Computed values

Within PET-OMat-S (machine-learned potential), a neutral In vacancy in Sc2VInN [P4/mmm] (30-atom cell, from the pure elements) is found to have an E_form of 2.52 eV.
Within r2SCAN, a neutral aluminum monovacancy (V(Al)) in MnAu4Al2 [I4/mmm] (28-atom supercell, elemental reference states) (remark: doubtful: it includes the strain energy of another functional's geometry) is found to have an E_form of 1.21 eV.
Within r2SCAN, neutral interstitial zirconium (Zr(i)) in Zr2N2O [I4/mmm] (25-atom supercell, elemental reference states) is found to have an E_form of 1.86 eV.
Within HSE06, a neutral boron monovacancy (V(B)) in Y3Ir7B2 [C2/m] (36-atom supercell, elemental reference states) (remark: doubtful: it includes the strain energy of another functional's geometry) is found to have an E_form of 1.91 eV.
Within WC, a neutral calcium monovacancy (V(Ca)) in Ca2Pd3AuSi4 [P-4m2] (40-atom supercell, elemental reference states) (remark: doubtful: it includes the strain energy of another functional's geometry) is found to have an E_form of 4.11 eV.
A neutral Zn-on-Zr antisite (next to 1 Hf, 12 Zn and 3 Zr) in HfZr2NbZn8 [Cm] (36-atom cell, from the pure elements) was studied in r2SCAN, where its E_form equals 0.49 eV.
Neutral scandium on the copper site (Sc(Cu)) in Ba3Sc2Cu2O5S2 [I4/mmm] (28-atom supercell, elemental reference states) was studied in HSE06 (remark: doubtful: it includes the strain energy of another functional's geometry), where its E_form equals 0.65 eV.
Within HSE06, a neutral H interstitial in Nb10Ga3Sn3 [P1] (32-atom cell, from the pure elements) (remark: doubtful: it includes the strain energy of another functional's geometry) is found to have an E_form of -0.42 eV.
Neutral rhodium on the gallium site (Rh(Ga)) (12-fold site) in Rh2Ga5 [P-1] (gallium-rich, 28 atoms/cell) was studied in PET-MAD-S 1.6 (machine-learned potential), where its E_form equals 1.51 eV.
A neutral K vacancy (site 2 of 2) in K4Ag2SbBi [Amm2] (32-atom cell, from the pure elements) was studied in HSE06 (remark: doubtful: it includes the strain energy of another functional's geometry), where its E_form equals 1.89 eV.
Within N12, neutral tungsten on the tantalum site (W(Ta)) in TaW2Mo [Immm] (36-atom supercell, elemental reference states) (remark: doubtful: it includes the strain energy of another functional's geometry) is found to have an E_form of 0.36 eV.
Within PBEsol, a neutral hydrogen interstitial (H(i)) in SrMgAg5 [I-4m2] (28-atom supercell, elemental reference states) is found to have an E_form of 0.07 eV.
A neutral carbon monovacancy (V(C)) (site 1 of 2) in Sc2C3N6 [C2/m] (33-atom supercell, elemental reference states) was studied in optB88-vdW (remark: doubtful: it includes the strain energy of another functional's geometry), where its E_form equals 2.42 eV.
Within r2SCAN, a neutral In vacancy in MnPd6In [P4/mmm] (32-atom cell, from the pure elements) is found to have an E_form of 3.26 eV.
A neutral palladium monovacancy (V(Pd)) (next to 6 In and 3 La) in LaPdIn [P31m] (27-atom supercell, elemental reference states) was studied in PBEsol, where its E_form equals 1.90 eV.
Within r²SCAN+rVV10, a neutral Te-on-Ta antisite (6-fold site) in TaWS3Te [P1] (24-atom cell, from the pure elements) is found to have an E_form of 6.25 eV.
A neutral copper interstitial (Cu(i)) in Cd2HgSe3 [Cm] (30-atom supercell, elemental reference states) was studied in r2SCAN, where its E_form equals 1.54 eV.
Neutral interstitial silicon (Si(i)) in Sn2GeSi5 [P3m1] (64-atom supercell, elemental reference states) was studied in r²SCAN-L (remark: doubtful: it includes the strain energy of another functional's geometry), where its E_form equals 2.67 eV.
A neutral silicon monovacancy (V(Si)) (next to 4 Si) in GeSi2 [P63/mmc] (silicon-rich, 36 atoms/cell) was studied in HSE06 (remark: doubtful: it includes the strain energy of another functional's geometry), where its E_form equals 4.06 eV.
Within PET-OMAD-S+D3(BJ) (machine-learned potential), a neutral arsenic monovacancy (V(As)) (next to 6 Nb) in TaNb7As3P5 [C2] (32-atom supercell, elemental reference states) is found to have an E_form of 4.10 eV.
A neutral La vacancy (14-fold site) in La5Si3O [Fmmm] (36-atom cell, from the pure elements) was studied in PET-MAD-S 1.6 (machine-learned potential), where its E_form equals 1.06 eV.
A neutral Fe vacancy (site 2 of 2) in FeNi2 [P-62m] (27-atom cell, Fe-rich) was studied in MACE-MPA-0 (machine-learned potential), where its E_form equals 1.10 eV.
A neutral lithium interstitial (Li(i)) in CdZn3S3Se [Amm2] (32-atom supercell, elemental reference states) was studied in HSE06 (remark: doubtful: it includes the strain energy of another functional's geometry), where its E_form equals 0.83 eV.
Neutral interstitial magnesium (Mg(i)) in MgZr6Bi2 [P31m] (27-atom supercell, elemental reference states) was studied in TM (remark: doubtful: it includes the strain energy of another functional's geometry), where its E_form equals 2.80 eV.